Computed values

Task: estimate the rev-vdW-DF2 result for Co(acac)3 adsorbed on Co/Si-terminated CoSi(100) precovered with 2.6 CH3 per nm² (1.56 nm² cell, acac: acetylacetonate).
Answer: smallest bond length between C of the adsorbate and Co of the surface 2.07 Å, smallest bond length between O of the adsorbate and Si of the surface 1.79 Å, smallest bond length between O of the adsorbate and Co of the surface 2.04 Å, longest carbon-carbon bond length in the adsorbate 1.51 Å, length of the longest Co-O bond within the adsorbed species 1.94 Å and length of the longest C-O bond within the adsorbed species 1.44 Å